LaRhSi (P2_13, No. 198), crystal structure from r2SCAN | PBEsol + Boltzmann transport with a constant relaxation time (remark: the same calculation in r2SCAN missed its lab check on Hall coefficients for a constant mean free path) | low-field ordinary Hall constant at 295 K (positive if hole-like) 10.3 ×10⁻¹⁰ m³/C
amorphous mixed oxide of indium, gallium and zinc in the atomic proportions 2:1:1, In atom (neighbours O at 2.04, 2.08, 2.10 and 2.34 Å; H at 1.88 Å; nearest metal Ga at 3.14 Å; 1.88 Å from the defect) at an O vacancy holding two H (charge +2; as one H on metal and a hydroxyl; the missing O was bonded to 4 In; nearest metals In at 2.0 Å, In at 2.3 Å, In at 2.4 Å, In at 2.7 Å and In at 3.6 Å) | DFT-r2SCAN (remark: not checked against measurements; a learned potential made the glass; without the cell's charged background, about 0.2 eV higher per unit of positive charge; with the core hole its sign may differ) | In 1s BE shift (initial state only) vs. mean In BE of the defect-free film 0.31 eV | In 1s binding energy shift in the initial-state approximation, relative to the same atom without the defect 0.45 eV
the (10-14)[1-210] symmetric tilt grain boundary in hcp Ti | RPBE (remark: not checked against measurements; the work of separation may be too high; may not be converged; may depend on the cell's size) | W_sep (work of separation) 3.20 J m⁻²
Al adatom on free-standing 1T-phase PtSe2 monolayer with a single Pt monovacancy | rev-vdW-DF2 on r²SCAN+rVV10 geometries (remark: the same calculation in r2SCAN+rVV10 missed its lab check) | relative energy of the permeation transition state (reference: isolated atom) -2.25 eV | transition-state energy for passing through the sheet, relative to an adatom on the pristine sheet -0.37 eV
gas-phase reaction GeMe3(NiPr2) → GeMe3 + NiPr2 | PBE0-D3(BJ) | reactant Ge-N distance to the leaving group 1.847 Å | Wiberg-Mayer bond order to the leaving group (total) 0.86 | relaxed force constant of the bond that breaks 314 N/m | Σq_Bader over the atoms of the leaving ligand, reactant state -0.56 e | electronic dissociation energy to unrelaxed fragments 320 kJ/mol
amorphous InGaZnO4 generated with a cooling rate of 270 K/ps, O atom (bonded to 2 In, 1 Ga and 1 Zn at 1.89 to 2.28 Å), defect-free quenched configuration #5 | r²SCAN with semicore states (remark: such values missed their lab check; a learned potential made the glass) | ¹⁷O QCC (C_Q) -1.47 MHz
the first intermediate in the aqueous cleavage of the Ga-P bond of Ga(OH)2(H2O)-PH2 (a cluster model of GaP) by HF2⁻, 3 further explicit waters, etchant at 1 mol/L, a path on which the metal first binds the new group; at this point: with the bond whole and a new group other than water on the metal | ωB97M-V/SMD//B3LYP-D4 | Wiberg bond index of the Ga–P bond to the leaving group 0.95 | q_IAO(central Ga) 1.14 e | q_IAO(leaving P) -0.21 e | Wiberg bond order of the new Ga–F bond 0.53
Si0.5Ge0.5(100)-(2×1) with the dangling bond of each dimer atom saturated by one H, reaction Si-H* + SiMe3(NMe2) → Si-SiMe3* + HNMe2 (SiMe3(NMe2) = (dimethylamino)trimethylsilane), 1.22 nm² supercell | r²SCAN+rVV10 (remark: not checked against measurements; one random arrangement of the alloy) | final-state energy with products adsorbed, relative to reactants at infinite separation -0.21 eV | reaction energy from the separated reactants to the separated products 0.09 eV | gaseous product desorption energy 0.30 eV